Calculated properties

* MnNi<sub>3</sub> (C2/m): r²SCAN with spin–orbit coupling m<sub>orb</sub>(Mn) for M ∥ [1 0 −0.53] 0.013 μ_B, Mn orbital magnetic moment (spin quantization axis along b) 0.018 μ_B
* LaMnInSe<sub>3</sub> (Cmcm): r²SCAN with spin–orbit coupling m<sub>orb</sub>(Mn) for M ∥ [0.08 1 0] 0.020 μ_B, m<sub>orb</sub>(Mn) for M ∥ [1 −0.01 0] 0.018 μ_B
* LaFeBC (P4/nmm): r²SCAN with spin–orbit coupling orbital magnetic moment of iron with spins along c 0.067 μ_B, La orbital moment for magnetization along the a axis -0.007 μ_B
* CrNi<sub>2</sub>Pd<sub>6</sub> (Fmmm): r²SCAN with spin–orbit coupling orbital magnetic moment of chromium with spins along c 0.023 μ_B, Cr orbital moment for magnetization along the a axis 0.028 μ_B
* MnCu<sub>6</sub>Sn (Amm2): r²SCAN with spin–orbit coupling Mn orbital magnetic moment (spin quantization axis along b) 0.013 μ_B, orbital magnetic moment of manganese with spins along c 0.010 μ_B
* FeF<sub>3</sub> (P6/mmm): r²SCAN with spin–orbit coupling Fe orbital moment for magnetization along [120] 0.012 μ_B, Fe orbital moment for magnetization along the a axis 0.011 μ_B
* (NH4)2NaFeF6 (Fm-3m): r²SCAN with spin–orbit coupling orbital magnetic moment of iron with spins along c 0.012 μ_B, Fe orbital moment for magnetization along the a axis 0.012 μ_B
* BaCoNiP<sub>2</sub> (I-4m2): r²SCAN with spin–orbit coupling Co orbital moment for magnetization along [1 −1 0] 0.047 μ_B, Co orbital moment for magnetization along [110] 0.047 μ_B
* HfTaMnFe (P4mm): r²SCAN with spin–orbit coupling orbital magnetic moment of hafnium with spins along c -0.014 μ_B, orbital magnetic moment of iron with spins along c 0.020 μ_B, Hf orbital moment for magnetization along [110] -0.011 μ_B, Ta orbital moment for magnetization along [110] -0.007 μ_B, Fe orbital moment for magnetization along [110] 0.015 μ_B
* Mg<sub>3</sub>ZrCo<sub>8</sub> (P3m1): r²SCAN with spin–orbit coupling orbital magnetic moment of zirconium with spins along c -0.020 μ_B, Zr orbital moment for magnetization along the a axis -0.020 μ_B
* FeRhPt<sub>2</sub> (P4/mmm): r²SCAN with spin–orbit coupling orbital magnetic moment of rhodium with spins along c 0.056 μ_B, orbital magnetic moment of platinum with spins along c 0.057 μ_B, Fe orbital moment for magnetization along the a axis 0.072 μ_B, Rh orbital moment for magnetization along the a axis 0.042 μ_B, Pt orbital moment for magnetization along the a axis 0.059 μ_B
* Fe4Ni15Rh (P4/mmm): r²SCAN with spin–orbit coupling orbital magnetic moment of rhodium with spins along c 0.081 μ_B, Rh orbital moment for magnetization along the a axis 0.094 μ_B